Calculated properties

clean Pt(111) surface, one impact of a neutral 14.3 eV Xe atom, incident axis tilted 45° from the surface normal, two top-layer Pt atoms 0.92 and 1.05 Å off axis, slab T = 0 K, depth from the top host atom (+ below, − above) / r2SCAN molecular dynamics (remark: one trajectory, not a mean) / instantaneous slab kinetic energy (t = 1.3 fs): 0.00 eV / instantaneous slab kinetic energy (t = 16.5 fs): 0.00 eV / instantaneous slab kinetic energy (t = 30.6 fs): 0.00 eV / instantaneous slab kinetic energy (t = 44.8 fs): 0.00 eV / instantaneous slab kinetic energy (t = 59 fs): 0.00 eV / instantaneous slab kinetic energy (t = 73.6 fs): 0.06 eV
bare Si(100), with buckled dimers (p(2×2)), one impact of a neutral 25 eV Cl atom, incident along the normal, aimed at a point 0.1 Å from the highest Si atom, on a line that passes 0.10 Å from Si at the top and 1.82 Å from Si 1.4 Å below the top, slab at 0 K, depths below the host's highest atom, negative above it / r2SCAN molecular dynamics (remark: one trajectory, not a mean) / instantaneous slab kinetic energy (t = 0.8 fs): 0.00 eV / instantaneous slab kinetic energy (t = 6.1 fs): 0.00 eV / instantaneous slab kinetic energy (t = 11.3 fs): 0.02 eV / instantaneous slab kinetic energy (t = 16.4 fs): 0.05 eV / instantaneous slab kinetic energy (t = 22.2 fs): 7.28 eV / instantaneous slab kinetic energy (t = 23.3 fs): 13.09 eV
clean W(100) surface, one impact of a neutral 25 eV He atom, perpendicular impact on a slab at 0 K, lateral offsets of 1.19 Å from an uppermost W and 1.11 Å from W lying 1.5 Å below the top, depth positive below the highest host atom / r2SCAN molecular dynamics (remark: one trajectory, not a mean) / instantaneous slab kinetic energy (t = 0.4 fs): 0.00 eV / instantaneous slab kinetic energy (t = 2.2 fs): 0.00 eV / instantaneous slab kinetic energy (t = 4.1 fs): 0.00 eV / instantaneous slab kinetic energy (t = 6 fs): 0.00 eV / instantaneous slab kinetic energy (t = 8 fs): 0.01 eV / instantaneous slab kinetic energy (t = 10.2 fs): 0.09 eV